Calculated properties

| compound | symmetry | system | theory | remark | density of states within about 0.2 eV of the Fermi energy [states/eV per atom] |
|---|---|---|---|---|---|
| TaZrCGe | P-6m2 | on the lattice of HfZrCGe | DFT-PBEsol | - | 0.570 |
| LaRuP | #194 | - | WC | doubtful: the average over energy may be far from the value at the Fermi level itself, and can even change the other way | 0.906 |